## A15 Ti₃Au, +1.6% isotropic strain within the (001) plane
SCAN results
DOS near E_F (about ±0.2 eV): 0.904 states/eV per atom
strain-induced change in total energy: 6.887 meV/atom
half-trace of the in-plane stress tensor (compression negative): 4.933 GPa

## monoclinic ordered Zr₀.₂₅Ti₀.₇₅Si (space group Pm), -1% isotropic strain within the (001) plane
PBE results
DOS near E_F (about ±0.2 eV): 0.319 states/eV per atom

## tetragonal Mn₂PtPd₅ (space group P4/mmm)
LDA (VWN) results
DOS near E_F (about ±0.2 eV): 1.145 states/eV per atom
degree of spin polarisation around E_F: 18.44 %
largest local magnetic moment (spin contribution): 3.772 μB

## Al2B2N3P (space group Pmm2)
PBE results
DOS near E_F (about ±0.2 eV): 0.171 states/eV per atom

## romarchite (SnO), -1.6% isotropic strain within the (001) plane
LDA results
DOS near E_F (about ±0.2 eV): 0.076 states/eV per atom
strain-induced change in total energy: 5.343 meV/atom
half-trace of the in-plane stress tensor (compression negative): -3.205 GPa

## hexagonal HgBi₂ (space group P6/mmm)
revTPSS results
DOS near E_F (about ±0.2 eV): 0.481 states/eV per atom
mean carrier speed at the Fermi energy: 10.07 10⁵ m/s

## rhombohedral BiNiO₃ (space group R3c), +1.6% isotropic strain within the (0001) plane
r²SCAN results
DOS near E_F (about ±0.2 eV): 0.420 states/eV per atom

## cubic TaCo₂ (space group Fd-3m)
PBEsol results
DOS near E_F (about ±0.2 eV): 1.408 states/eV per atom
degree of spin polarisation around E_F: -15.22 %
largest local magnetic moment (spin contribution): 0.282 μB

## ScAuGe (space group P63mc), at 5 GPa
TPSS results
remark: doubtful
DOS near E_F (about ±0.2 eV): 0.209 states/eV per atom

## tetragonal ordered MnSe₀.₂₅Te₀.₇₅ (space group P4mm)
PBE+D3(BJ) results
remark: not the ground state
DOS near E_F (about ±0.2 eV): 0.728 states/eV per atom
degree of spin polarisation around E_F: 48.72 %
largest local magnetic moment (spin contribution): 1.629 μB

## orthorhombic NiCu₃ (space group Cmmm), P = 6 GPa
vdW-DF-cx results
DOS near E_F (about ±0.2 eV): 0.490 states/eV per atom
mean carrier speed at the Fermi energy: 5.641 10⁵ m/s

## trigonal GeSiCSn (space group P3m1), [11-20] axis strained by -2.4%, remaining dimensions unchanged
LDA results
DOS near E_F (about ±0.2 eV): 0.054 states/eV per atom
strain-induced change in total energy: 7.066 meV/atom
σ (uniaxial, tension positive): -5.332 GPa

## orthorhombic Ta₂NbSi₆ (space group C222)
optB86b-vdW results
DOS near E_F (about ±0.2 eV): 0.371 states/eV per atom

## tetragonal Ag₃Sn (space group I4/mmm)
PBEsol results
remark: doubtful
DOS near E_F (about ±0.2 eV): 0.244 states/eV per atom
mean carrier speed at the Fermi energy: 9.808 10⁵ m/s

## Ag3In4Sb (space group Pm), +2.25% shear strain between [100] and [010]
r²SCAN results
DOS near E_F (about ±0.2 eV): 0.345 states/eV per atom
strain-induced change in total energy: 0.432 meV/atom
stress in shear: 0.291 GPa

## rhombohedral MgFeO₂ (space group R-3m)
WC results
DOS near E_F (about ±0.2 eV): 0.437 states/eV per atom
mean carrier speed at the Fermi energy: 1.963 10⁵ m/s
degree of spin polarisation around E_F: -100 %
largest local magnetic moment (spin contribution): 3.558 μB

## trigonal SnGe₂C (space group P3m1)
rev-vdW-DF2 results
DOS near E_F (about ±0.2 eV): 0.440 states/eV per atom
mean carrier speed at the Fermi energy: 6.409 10⁵ m/s

## SbNi3 (space group Pmmn)
PBEsol results
DOS near E_F (about ±0.2 eV): 0.716 states/eV per atom

## orthorhombic TiNbMo₂ (space group Imm2), +2.4% isotropic strain within the (001) plane
LDA results
DOS near E_F (about ±0.2 eV): 0.947 states/eV per atom

## orthorhombic RuRhCo₂ (space group Cmmm), +1.6% biaxial strain parallel to (001), zero out-of-plane strain
r2SCAN+rVV10 results
DOS near E_F (about ±0.2 eV): 0.947 states/eV per atom
mean carrier speed at the Fermi energy: 3.479 10⁵ m/s
degree of spin polarisation around E_F: -23.93 %
largest local magnetic moment (spin contribution): 2.118 μB

## orthorhombic ordered Hf₀.₂₅Ti₀.₇₅N (space group Cmmm), sheared by +0.75% between the [100] and [010] axes
PBE results
DOS near E_F (about ±0.2 eV): 0.417 states/eV per atom

## tetragonal ordered Hf₀.₈Zr₀.₂N (space group I4/m), -1.6% isotropic strain within the (001) plane
r²SCAN results
DOS near E_F (about ±0.2 eV): 0.285 states/eV per atom
strain-induced change in total energy: 13.73 meV/atom
half-trace of the in-plane stress tensor (compression negative): -12.27 GPa

## WC-type MoN (space group P-6m2)
PBE results
DOS near E_F (about ±0.2 eV): 0.565 states/eV per atom
mean carrier speed at the Fermi energy: 6.068 10⁵ m/s
total-energy difference E − E_P63mc: 95.60 meV/atom

## monoclinic CuNi₃Sn₂Bi (space group Cm)
PBE results
DOS near E_F (about ±0.2 eV): 0.575 states/eV per atom

## hexagonal AgZnSi (space group P-6m2), with the lattice vectors of CdZnSi
PBE results
DOS near E_F (about ±0.2 eV): 0.366 states/eV per atom

## cubic perovskite SrNbO3 (space group Pm-3m), -1% uniaxial strain along [110]
PBE results
DOS near E_F (about ±0.2 eV): 0.251 states/eV per atom
strain-induced change in total energy: 0.756 meV/atom
σ (uniaxial, tension positive): -1.770 GPa

## AgFeO2 (space group R-3m)
WC results
DOS near E_F (about ±0.2 eV): 0.838 states/eV per atom
mean carrier speed at the Fermi energy: 1.198 10⁵ m/s
degree of spin polarisation around E_F: -90.59 %
largest local magnetic moment (spin contribution): 1.004 μB

## cubic Ti₃Sn (space group Pm-3m)
PBEsol results
DOS near E_F (about ±0.2 eV): 1.361 states/eV per atom
mean carrier speed at the Fermi energy: 1.944 10⁵ m/s

## rhombohedral Bi₂RuFeO₆ (space group R3), ε_[0001] = +1.6%, uniaxial
r²SCAN results
DOS near E_F (about ±0.2 eV): 0.360 states/eV per atom
degree of spin polarisation around E_F: -99.98 %
largest local magnetic moment (spin contribution): 3.932 μB
strain-induced change in total energy: 0.663 meV/atom
σ (uniaxial, tension positive): 1.280 GPa

## rhombohedral PtCoNi₂ (space group R3m)
PBE results
DOS near E_F (about ±0.2 eV): 1.313 states/eV per atom
mean carrier speed at the Fermi energy: 2.863 10⁵ m/s
degree of spin polarisation around E_F: -72.44 %
largest local magnetic moment (spin contribution): 1.830 μB
polarization-averaged intraband plasma energy: 6.147 eV
ħω_p,ab: 6.636 eV

## PdNi3GeSi3 (space group Pm), -2% uniaxial strain along [010]
r2SCAN+rVV10 results
DOS near E_F (about ±0.2 eV): 0.317 states/eV per atom

## trigonal CaAl₂Ge₂ (space group P-3m1)
PBE results
DOS near E_F (about ±0.2 eV): 0.112 states/eV per atom